With DFT-r2SCAN, we obtain for Ba3O9Sn2Ta (P4/mmm) a cell parameter a of 4.150 Å and a lattice constant c of 12.51 Å. Calculations on neutral zirconium on the indium site (Zr_In) in CInZr2 (R-3m) (cell size N_atoms = 52) with DFT-HSE06 yield a N(E) within ~0.4 eV of E_F of 0.343 states/eV per atom. With vdW-DF2, we obtain for Ag4Al3 (R3) a N(E) within ~0.4 eV of E_F of 0.319 states/eV per atom. Calculations on the (100) face of C4Ta2TiW (I-4m2) (11.0 Å thick) with rMS-RPBEl (remark: doubtful: it includes the strain energy of another functional's geometry) yield a surface energy per unit area of 1.37 J m-2. Calculations on the (110) surface of BaGeAs2 (I-42d) (15.8 Å film) with DFT-PBEsol yield an E_vac − E_CBM of 3.33 eV. Calculations on a (10-10) film of AlMgY (about 9 Å thick, with lanthanum in place of the outermost yttrium) with DFT-HSE06 yield an E_vac − E_F of 3.08 eV. Calculations on a sheet of Pt3S5Se (Cm) (layer number N = 1) with N12-SX yield a calculated energy gap of 2.74 eV. With DFT-r2SCAN, we obtain for a manganese-on-iron substitution (Mn_Fe) in Fe3Ga (Pm-3n) (1 of 24 replaced) a N(E) within ~0.4 eV of E_F of 0.610 states/eV per atom, a spin polarization around the Fermi energy of -35.85 %, a total spin moment per cell of 61.51 μ_B and a largest local spin magnetic moment μ_spin of 3.229 μ_B. Calculations on a (110) film of NiPt2Y3 (film thickness ~12 Å, {110}-oriented with respect to the parent cubic axes, Au in place of the outermost Pt) with DFT-PBEsol (remark: doubtful) yield an E_vac − E_F of 3.25 eV. With DFT-r2SCAN, we obtain for a neutral Sb vacancy in RbK2SbBr6 (R3) (40-atom cell, from the pure elements) a defect formation energy of 5.26 eV. Calculations on the (100) face of Ag8Al (I4/mmm) (12.8 Å thick) with HISS (remark: doubtful) yield a N(E) within ~0.2 eV of E_F of 0.227 states/eV per atom. Calculations on the (010) face of GeHgSe (P21/m) (9.9 Å thick) with HISS+SOC yield a calculated energy gap of 0.19 eV. Calculations on the (10-10) face of Al3Pd4Zr (R-3m) (3.8 Å thick) with DFT-PBEsol yield a N(E) within ~0.2 eV of E_F of 0.676 states/eV per atom. With WC, we obtain for the (110) face of HfTe4 (P4/mcc) (18.4 Å thick) a N(E) within ~0.2 eV of E_F of 0.242 states/eV per atom. With PET-OMAD-S (machine-learned potential), we obtain for AgAu5HgPd2 (Cm) a ΔE_f of -0.08 eV/atom. With DFT-PBEsol, we obtain for Pd2NiF8 (C2/m) (remark: not the ground state) a calculated energy gap of 0.00 eV.